DFT results

Task: estimate the r2SCAN meta-GGA result for Ni2TiGe in Fm-3m.
Answer: absorption of a small sphere in water (400 to 700 nm) 7.8 μm²/μm³ and absorption of a small sphere in water (700 to 1350 nm) 6.2 μm²/μm³

Q: What does r2SCAN meta-GGA give for ZrTiRh in P4/nmm?
A: The absorption of a small sphere in water (400 to 700 nm) is 13 μm²/μm³ and the absorption of a small sphere in water (700 to 1350 nm) is 4.0 μm²/μm³.

Task: estimate the r2SCAN meta-GGA result for Au3InSn2 in I4/mmm.
Answer: absorption of a small sphere in water (400 to 700 nm) 6.3 μm²/μm³ and absorption of a small sphere in water (700 to 1350 nm) 1.8 μm²/μm³

Task: estimate the r2SCAN meta-GGA result for BaPd12Ge6 in R-3m.
Answer: absorption of a small sphere in water (400 to 700 nm) 21 μm²/μm³ and absorption of a small sphere in water (700 to 1350 nm) 7.0 μm²/μm³

Q: What does r2SCAN meta-GGA give for GdPdP in P63/mmc?
A: The absorption of a small sphere in water (400 to 700 nm) is 15 μm²/μm³ and the absorption of a small sphere in water (700 to 1350 nm) is 3.0 μm²/μm³.

Q: What does r2SCAN meta-GGA give for AuTi2S4 in Fd-3m?
A: The absorption of a small sphere in water (400 to 700 nm) is 17 μm²/μm³ and the absorption of a small sphere in water (700 to 1350 nm) is 6.5 μm²/μm³.

Task: estimate the r2SCAN meta-GGA result for Ni2MnGa in Fm-3m.
Answer: absorption of a small sphere in water (400 to 700 nm) 20 μm²/μm³ and absorption of a small sphere in water (700 to 1350 nm) 9.5 μm²/μm³

Task: estimate the r2SCAN meta-GGA result for ScNi2RhB in P4/mmm.
Answer: absorption of a small sphere in water (400 to 700 nm) 14 μm²/μm³ and absorption of a small sphere in water (700 to 1350 nm) 4.6 μm²/μm³

Q: What does r2SCAN meta-GGA give for LaOs2Al2B in P4/mmm?
A: The absorption of a small sphere in water (400 to 700 nm) is 16 μm²/μm³ and the absorption of a small sphere in water (700 to 1350 nm) is 7.3 μm²/μm³.

Task: estimate the r2SCAN meta-GGA result for LaNiCuSi2 in I-4m2.
Answer: absorption of a small sphere in water (400 to 700 nm) 16 μm²/μm³ and absorption of a small sphere in water (700 to 1350 nm) 9.3 μm²/μm³

Q: What does r2SCAN meta-GGA give for Fe4Ni5 in I4/mmm?
A: The absorption of a small sphere in water (400 to 700 nm) is 12 μm²/μm³ and the absorption of a small sphere in water (700 to 1350 nm) is 5.0 μm²/μm³.

Task: estimate the r2SCAN meta-GGA result for SrMg2Zn2Sn2 in R-3m.
Answer: absorption of a small sphere in water (400 to 700 nm) 8.4 μm²/μm³ and absorption of a small sphere in water (700 to 1350 nm) 3.0 μm²/μm³